r²SCAN gives Ti-substituted SnO2 (P42/mnm, Sn-site dopant fraction x = 6.25%, N_Ti = 1.7×10²¹ cm⁻³) (periodic array of neutral dopants, at the undoped r2SCAN lattice, site symmetry mmm) (remark: not checked against measurements) a ⟨dNN⟩ around Ti of 1.992 Å, a min. NN distance of Ti of 1.988 Å, a longest first-neighbour distance around the titanium atom of 2.000 Å, a Ti offset from the regular lattice position of 0.00 Å and an average first-shell distance around the replaced atom in the undoped lattice of 2.064 Å. r²SCAN predicts that R3m-phase InGaZnO4 doped on the In site at Ti/(Ti + In) = 11.1 at.% (1.4×10²¹ Ti atoms/cm³) (crystal with Ga and Zn in separate layers, periodic array of neutral dopants, at the undoped r2SCAN lattice, site symmetry m) (remark: not checked against measurements; the cell's shape limits the site symmetry) has a ⟨dNN⟩ around Ti of 2.066 Å, a min. NN distance of Ti of 2.046 Å, a longest first-neighbour distance around the titanium atom of 2.089 Å, a Ti offset from the regular lattice position of 0.02 Å and an average first-shell distance around the replaced atom in the undoped lattice of 2.188 Å.